Calculated properties

gaseous AlMe2(nPr), name: dimethyl(propyl)aluminium
functional: ωB97X-D3(BJ)
shortest Al-C distance (center to ligand): 1.957 Å
longest Al-C distance (center to ligand): 1.962 Å
smallest C-Al-C angle: 119 degrees
largest C-Al-C angle: 121 degrees

the gas-phase dissociative ionization e⁻ + ZnMe(OSiH3) → ZnMe⁺ + SiH3O + 2 e⁻
functional: r²SCAN-D4//ωB97X-D3(BJ)
remark: not checked against measurements
thermochemical threshold energy at 0 K: 11.94 eV